Crystal  Space group  Case  experimental value  Functional  Result
Fe13Co2Rh5  I4/mmm  -  -  r2SCAN meta-GGA  mass density 8.99 g/cc; E_compound − E_competing phases 19 meV atom⁻¹; cohesive energy per atom 5.04 eV per atom; total density of states (TDOS) at E_F 0.19 per eV per atom
Sc2S3  R-3c, #167  -  Sc2S3 (Fddd): density = 2.897 g/cm³ (directly measured density), cohesive energy = 5.71 eV per atom (heats of formation)  r2SCAN meta-GGA  mass density 2.92 g/cc; E_compound − E_competing phases 37 meV atom⁻¹; cohesive energy per atom 5.54 eV per atom
Ba2CuInS4  C222  -  -  r2SCAN meta-GGA  mass density 4.90 g/cc; E_compound − E_competing phases 116 meV atom⁻¹; cohesive energy per atom 4.21 eV per atom
Ta5F19  P3, #143  treated as non-magnetic  -  r2SCAN+U+rVV10  mass density 4.86 g/cc
Zr2Ta2Mn3  P3m1, #156  -  -  r2SCAN meta-GGA  mass density 9.71 g/cc; E_compound − E_competing phases 105 meV atom⁻¹; cohesive energy per atom 5.29 eV per atom; total density of states (TDOS) at E_F 0.71 per eV per atom
Ca4HfAs4  Cm, #8  -  -  r2SCAN meta-GGA  mass density 4.51 g/cc; E_compound − E_competing phases 48 meV atom⁻¹; cohesive energy per atom 4.23 eV per atom
CoSn2Si2  P1, #1  -  -  r2SCAN meta-GGA  mass density 5.34 g/cc; E_compound − E_competing phases 68 meV atom⁻¹; cohesive energy per atom 4.29 eV per atom; total density of states (TDOS) at E_F 0.23 per eV per atom
GeSe3  Pmn21  -  GeSe3 (amorphous): density = 4.355 g/cm³ (293 K)  r2SCAN+rVV10  mass density 4.67 g/cc; E_compound − E_competing phases 45 meV atom⁻¹; cohesive energy per atom 3.22 eV per atom
Nb4Fe5Ge3  C2/m, #12  -  -  r2SCAN meta-GGA  mass density 8.49 g/cc; E_compound − E_competing phases 59 meV atom⁻¹; cohesive energy per atom 5.32 eV per atom; total density of states (TDOS) at E_F 0.63 per eV per atom
Nb2Te5  P21/m, #11  -  -  r2SCAN meta-GGA  mass density 6.72 g/cc; E_compound − E_competing phases 14 meV atom⁻¹; cohesive energy per atom 3.93 eV per atom; total density of states (TDOS) at E_F 0.14 per eV per atom
NiPd5Tl2H  P4/mmm, #123  -  -  DFT (PBEsol)  mass density 13.03 g/cc; E_compound − E_competing phases 68 meV atom⁻¹; total density of states (TDOS) at E_F 0.60 per eV per atom
HfV(BO3)2  R-3, #148  -  -  r2SCAN+U  mass density 5.71 g/cc; E_compound − E_competing phases -5 meV atom⁻¹
Ga2Sn2O3  C2/m, #12  -  -  r2SCAN+rVV10  mass density 6.56 g/cc; E_compound − E_competing phases 61 meV atom⁻¹; cohesive energy per atom 4.55 eV per atom; total density of states (TDOS) at E_F 0.16 per eV per atom
Hf2Co3As  P63/mmc, #194  -  -  r2SCAN meta-GGA  mass density 12.34 g/cc; E_compound − E_competing phases 122 meV atom⁻¹; cohesive energy per atom 5.40 eV per atom; total density of states (TDOS) at E_F 0.51 per eV per atom
MnAuSi2  P4/mmm, #123  -  -  r2SCAN meta-GGA  mass density 9.15 g/cc; E_compound − E_competing phases 83 meV atom⁻¹; cohesive energy per atom 4.12 eV per atom; total density of states (TDOS) at E_F 0.32 per eV per atom
Ca2MnTc3O9  Pnma, #62  -  -  r2SCAN+U  mass density 5.61 g/cc; E_compound − E_competing phases 13 meV atom⁻¹